We ran DFT (PBE) on NiSe$_{2}$Zn (R$\bar{3}$m, rhombohedral) and found that its DOS within ~0.2 eV of E$_{F}$ is 0.652 states/eV per atom, its Fermi-surface average of v$_{F}$ is 4.823 10⁵ m/s, its Voigt–Reuss–Hill shear modulus is 30.50 GPa, its modulus of elasticity (Hill average) is 81.50 GPa, its stiffness matrix element C11 is 134.7 GPa and its stiffness matrix element C12 is 58.76 GPa.
We ran DFT (PBEsol) on the ruthenium dioxide (001) surface (P4$_{2}$/mnm, tetragonal) (t$_{film}$ = 10.8 Å) and found that its DOS within ~0.2 eV of E$_{F}$ is 0.434 states/eV per atom.
We ran DFT (PBE) on Cu$_{2}$Se$_{2}$Tl (I4/mmm, tetragonal) and found that its DOS within ~0.2 eV of E$_{F}$ is 0.441 states/eV per atom.
When the NbW$_{3}$ (010) surface (Cmmm, orthorhombic) (t$_{film}$ = 9.0 Å) is calculated with WC, the DOS within ~0.2 eV of E$_{F}$ is 0.761 states/eV per atom.
When In (P63/mmc) is calculated with DFT (PBEsol), the DOS within ~0.2 eV of E$_{F}$ is 0.487 states/eV per atom.
We ran DFT (LDA) on the (001) surface of GaBi (P4/nmm) (18.8 Å film) (remark: doubtful) and found that its DOS within ~0.2 eV of E$_{F}$ is 0.308 states/eV per atom.
We ran PW91 on the (11-20) surface of ZrTiN2 (P-6m2) (7.6 Å film) and found that its DOS within ~0.2 eV of E$_{F}$ is 0.537 states/eV per atom.
We ran DFT (LDA) on GePb (F$\bar{4}$3m, cubic) and found that its DOS within ~0.2 eV of E$_{F}$ is 0.199 states/eV per atom and its Fermi-surface average of v$_{F}$ is 8.062 10⁵ m/s.
When CuO$_{2}$Sr (Cmcm, orthorhombic) is calculated with DFT (PBE), the DOS within ~0.2 eV of E$_{F}$ is 0.177 states/eV per atom.
When RuFe2Ni (P4/mmm) is calculated with DFT (LDA), the DOS within ~0.2 eV of E$_{F}$ is 1.888 states/eV per atom, the Fermi-surface average of v$_{F}$ is 1.696 10⁵ m/s, the spin polarization near the Fermi level is -27.20 % and the largest local spin magnetic moment μ$_{spin}$ is 2.460 Bohr magnetons.
We ran optB88-vdW on the C$_{3}$NbTa$_{2}$ (10$\bar{1}$0) surface (P$\bar{3}$m1, trigonal) (t$_{film}$ = 8.2 Å) and found that its DOS within ~0.2 eV of E$_{F}$ is 0.354 states/eV per atom.
We ran DFT (PBE) on the (110) surface of TaRu2Al (P4/mmm) (4.4 Å film) and found that its DOS within ~0.2 eV of E$_{F}$ is 0.928 states/eV per atom.